Calculated properties

OH on S's site in free-standing monolayer SnS (puckered) by r2SCAN+rVV10 => q at E_F = E_VBM + E_g/2 1 e
isolated In adatom on an unsupported 1T-PtS₂ monolayer by rev-vdW-DF2 => q at E_F = E_VBM + E_g/2 1 e
substitutional defect Al_Se in an unsupported InSe sheet one monolayer thick by HSE06 => q at E_F = E_VBM + E_g/2 0.00 e, highest stable charge state 1 e, most negative stable charge state -1 e
free-standing 2H-WS₂ monolayer containing F_S next to V_S in the opposite S sublayer by dielectric-dependent range-separated hybrid r2SCAN => q at E_F = E_VBM + E_g/2 0.00 e, highest stable charge state 1 e, most negative stable charge state -1 e
Pb-for-Se substitution in a freestanding 2H-phase MoSe₂ monolayer by HSE06 => q at E_F = E_VBM + E_g/2 0.00 e, highest stable charge state 1 e, most negative stable charge state -1 e